Simulation summary

K5Li2NdF10 (space group Pnma); HSE06 (remark: 4f levels left out); calculated minimum direct band gap 8.83 eV
Ba5(AsO4)3Cl apatite; HSE06; calculated minimum direct band gap 6.16 eV; calculated E_g^SOC 6.15 eV
CuMn2V3(PO4)6 (space group P1); HSE06; calculated minimum direct band gap 2.38 eV
Na2Sc2UTe6 (space group C2/m); HSE06; calculated minimum direct band gap 1.65 eV
Gd2RuO6 (space group C2/c, monoclinic); HSE06; calculated minimum direct band gap 2.22 eV
C19H14N2 (space group P-1, triclinic); HSE06; calculated minimum direct band gap 3.48 eV; calculated E_g^SOC 3.41 eV
LaTeF (space group P4/nmm); HSE06; calculated minimum direct band gap 1.33 eV; calculated E_g^SOC 1.01 eV; calculated lowest direct energy gap with spin–orbit effects 1.01 eV
Rb2AsP2 (space group Fmmm); HSE06; calculated minimum direct band gap 1.20 eV; calculated E_g^SOC 1.16 eV
SrCa2AsN (space group P4/mmm, tetragonal); HSE06; calculated minimum direct band gap 1.05 eV; calculated E_g^SOC 1.04 eV
BaSrTeSe (space group R3m); r2SCAN+rVV10; calculated minimum direct band gap 2.50 eV; calculated E_g^SOC 1.77 eV
Cs2WSCl5 (space group I4mm, tetragonal); HSE06; calculated minimum direct band gap 2.04 eV
Na3LuBr6 (space group P-31c, trigonal); HSE06; calculated minimum direct band gap 5.83 eV; calculated E_g^SOC 5.65 eV; calculated lowest direct energy gap with spin–orbit effects 5.65 eV
K2PaNpO6 (space group Fm-3m, cubic); HSE06; calculated minimum direct band gap 2.79 eV
C15H10BBrF2N2 (space group P-1, triclinic); HSE06; calculated minimum direct band gap 2.27 eV; calculated E_g^SOC 2.27 eV
C15H14N2 (space group Fdd2, orthorhombic); HSE06; calculated minimum direct band gap 3.00 eV; calculated E_g^SOC 2.94 eV
MgMnO2 (space group P21/m, monoclinic); HSE06; calculated minimum direct band gap 3.76 eV
Ba2CaSnTe4 (space group P2/m); HSE06; calculated minimum direct band gap 2.35 eV; calculated E_g^SOC 1.96 eV; calculated lowest direct energy gap with spin–orbit effects 2.21 eV
RbLaCdS3 (space group Cmcm, orthorhombic); HSE06; calculated minimum direct band gap 3.51 eV; calculated E_g^SOC 3.49 eV
CsMnTiBr6 (space group C2); r2SCAN+U+rVV10; calculated minimum direct band gap 1.67 eV
MgZn(TeO3)2 (space group C2/c, monoclinic); r2SCAN; calculated minimum direct band gap 3.20 eV; calculated E_g^SOC 3.17 eV
Cs2RuO3 (space group P-62c, hexagonal); HSE06; calculated minimum direct band gap 3.42 eV
delta-Al(OH)3; HSE06; calculated minimum direct band gap 7.93 eV; calculated E_g^SOC 7.90 eV
Li3V(HPO4)(PO4)(OH) (space group C2/m); HSE06; calculated minimum direct band gap 3.47 eV
Fr3LaBr6 (space group P42/m, tetragonal); r2SCAN+rVV10; calculated minimum direct band gap 4.60 eV; calculated E_g^SOC 4.40 eV; calculated lowest direct energy gap with spin–orbit effects 4.40 eV
MgI2·8H2O (space group Cmce, orthorhombic); HSE06; calculated minimum direct band gap 5.12 eV; calculated E_g^SOC 4.81 eV; calculated lowest direct energy gap with spin–orbit effects 4.86 eV
KAcHfO4 (space group I4mm); HSE06; calculated minimum direct band gap 5.41 eV; calculated E_g^SOC 5.23 eV; calculated lowest direct energy gap with spin–orbit effects 5.27 eV
SnO (space group Pca21); r2SCAN+rVV10; calculated minimum direct band gap 2.35 eV; calculated E_g^SOC 1.82 eV; vs expt.: SnO (P4/nmm): smallest direct gap 2.27 eV, band gap 0.7 eV (indirect, optical absorption)
Cs2ZnZr2F12·6H2O (space group P21/c, monoclinic); r2SCAN; calculated minimum direct band gap 6.13 eV
Li4CuTeO6 (space group C2, monoclinic); HSE06; calculated minimum direct band gap 4.02 eV; calculated E_g^SOC 3.96 eV
Tl3Sb2AsTe6 (space group C2/m); HSE06; calculated minimum direct band gap 0.41 eV; calculated E_g^SOC 0.15 eV; calculated lowest direct energy gap with spin–orbit effects 0.15 eV
Cs3Bi3NpSe8 (space group R-3m, rhombohedral); HSE06; calculated minimum direct band gap 2.01 eV
NaLiRuCl6 (space group P-31c, trigonal); HSE06; calculated minimum direct band gap 1.74 eV